{"formula": "α-cristobalite SiO2(101) with 4.9 single silanols per nm²", "case": "reaction O-AlMeCl* + H2O + H2O → O-AlCl(OH)* + CH4 + H2O (co-reactant's ligand exchange; following O-H* + AlMe2Cl → O-AlMeCl* + CH4; the grafted Al is bonded to one O and one OH of the surface), 1.63 nm² cell", "xc": "ωB97M-V//r²SCAN+rVV10 with a CCSD(T) cluster correction", "remark": "r2SCAN+rVV10 missed its lab check on barriers", "forward reaction barrier from the adsorbed state [eV]": 1.24, "ΔE‡ measured from the infinitely separated reactants [eV]": -0.34, "reverse activation energy from the adsorbed products [eV]": 2.02, "ΔE‡_overall, largest rise from any state to a subsequent one, desorption step included [eV]": 1.69}
{"formula": "tetragonal trinickel phosphide", "case": "structure optimized with r2SCAN", "xc": "LAK", "ρ₀λ product along a (constant mean free path approximation) [×10⁻¹⁶ Ω m²]": 23.7, "ρ₀λ product along c (constant mean free path approximation) [×10⁻¹⁶ Ω m²]": 10.1, "resistivity-mean free path product ρλ in the constant-λ approximation (from the orientationally averaged conductivity) [×10⁻¹⁶ Ω m²]": 16.4}
{"formula": "dissociation of adsorbed CH₂CCHC(CH₂)OH into adsorbed CH₂CCHC(CH₂)O and H on Mo(111)", "xc": "r²SCAN+rVV10//rev-vdW-DF2", "remark": "not checked against measurements", "reaction energy with each species adsorbed separately [eV]": -1.38}
{"formula": "cubic HfOs", "sg": "Pm3̄m", "case": "structure optimized with r2SCAN", "xc": "GGA-PBEsol", "resistivity–mean free path product, constant-λ approximation [×10⁻¹⁶ Ω m²]": 23.5}